compound	symmetry	case	functional	atomic volume [Å3/atom]
HfMnIrRh	F-43m, no. 216	-	HSE06	15.9
TiTaNi2Si2	Amm2, no. 38	-	TM	13.4
Ga2Al3P2N3	R3m, no. 160	-	HSE06	14.3
Ag3AuInSn	P3m1, no. 156	-	PBEsol	18.9
Cd2Si2BiAs3	C2, no. 5	-	r2SCAN	26.1
MoB3	R-3m, no. 166	-	r2SCAN	9.1
Ga2IBr	C2/m	-	LDA	32.7
LuScB2O6	R-3, no. 148	+0.5% uniaxial strain along [0001]	r2SCAN	10.7